DFT results

Formula & Space group & Theory & Remark & ΔE$_{f}$ [eV per atom] & experiment \\
\hline
PdRh$_{2}$Zn & I-4m2, no. 119 & LAK & doubtful: it includes the strain energy of another functional's geometry & -0.16 & - \\
SiP & P63/mmc & DFT (LDA) & doubtful: it includes the strain energy of another functional's geometry & -0.01 & SiP (Cmc21): formation enthalpy = -62 kJ/mol (298 K, relative to white phosphorus) \\
BaAl$_{2}$SnO$_{6}$ & R-3, no. 148 & MACE-MPA-0 (machine-learned potential) & - & -2.72 & - \\
La3Fe6Si2Ge & C2/m & hybrid DFT (HSE06) & doubtful & -0.18 & - \\